First-principles data

Within r2SCAN meta-GGA, Zn₃S₂Te (space group No. 44) is found to have a calculated smallest direct gap of 1.697 eV.

Zn₄CdTe₅ (space group No. 82) was studied in r2SCAN meta-GGA, where its calculated smallest direct gap equals 1.631 eV.